Computed values

1. perovskite CaNbO<sub>3</sub>: PBEsol+DMFT at 600 K magnetic-ion contribution to the states at the poorer edge of the DMFT gap (0 if there is no gap or a wide band sets it) 0.0 %
2. Mn-Be compound Mn<sub>5</sub>Be<sub>7</sub> [No. 164], double counting: fixed, kelvin: 600: PBEsol+DMFT at 600 K with a fixed double counting magnetic-ion contribution to the states at the poorer edge of the DMFT gap (0 if there is no gap or a wide band sets it) 0.0 %
3. TiMn<sub>6</sub>Ge<sub>6</sub> (titanium manganese germanide) [No. 191], double counting: fixed, kelvin: 600: PBEsol+DMFT at 600 K with a fixed double counting magnetic-ion contribution to the states at the poorer edge of the DMFT gap (0 if there is no gap or a wide band sets it) 0.0 %
4. Zr-Fe-Co compound ZrFeCo [No. 74], double counting: fixed, kelvin: 600: PBEsol+DMFT at 600 K with a fixed double counting magnetic-ion contribution to the states at the poorer edge of the DMFT gap (0 if there is no gap or a wide band sets it) 0.0 %
5. KCrCoP2 [I-4m2], j: 0.55, double counting: fixed, kelvin: 600: PBEsol+DMFT at 600 K with J = 0.55 eV and a fixed double counting magnetic-ion contribution to the states at the poorer edge of the DMFT gap (0 if there is no gap or a wide band sets it) 0.0 %
6. ZrMoBr<sub>2</sub>Cl<sub>6</sub> [No. 3], u: 5.0, double counting: following, kelvin: 600: PBEsol+DMFT at 600 K with U = 5 eV magnetic-ion contribution to the states at the poorer edge of the DMFT gap (0 if there is no gap or a wide band sets it) 0.0 %
7. CoVO<sub>3</sub> (cobalt vanadium oxide) [No. 2], double counting: following, kelvin: 600: PBEsol+DMFT at 600 K magnetic-ion contribution to the states at the poorer edge of the DMFT gap (0 if there is no gap or a wide band sets it) 0.0 %
8. SrMnPF [No. 129], double counting: following, kelvin: 600: PBEsol+DMFT at 600 K magnetic-ion contribution to the states at the poorer edge of the DMFT gap (0 if there is no gap or a wide band sets it) 34 %
9. SrCoN (strontium cobalt nitride) [No. 57], double counting: following, kelvin: 600: PBEsol+DMFT at 600 K magnetic-ion contribution to the states at the poorer edge of the DMFT gap (0 if there is no gap or a wide band sets it) 0.0 %
10. K<sub>3</sub>CrF<sub>6</sub> (potassium chromium fluoride) [No. 225], double counting: following, kelvin: 600: PBEsol+DMFT at 600 K magnetic-ion contribution to the states at the poorer edge of the DMFT gap (0 if there is no gap or a wide band sets it) 88 %, site-averaged persistent magnetic moment μ_Cr in DMFT 2.9 μ_B
11. Ca<sub>4</sub>VO<sub>5</sub> (calcium vanadium oxide) [No. 166], double counting: following, kelvin: 600: PBEsol+DMFT at 600 K magnetic-ion contribution to the states at the poorer edge of the DMFT gap (0 if there is no gap or a wide band sets it) 59 %
12. Sr<sub>3</sub>YV<sub>2</sub>O<sub>8</sub> (strontium yttrium vanadium oxide) [No. 99], double counting: fixed, kelvin: 600: PBEsol+DMFT at 600 K with a fixed double counting magnetic-ion contribution to the states at the poorer edge of the DMFT gap (0 if there is no gap or a wide band sets it) 0.0 %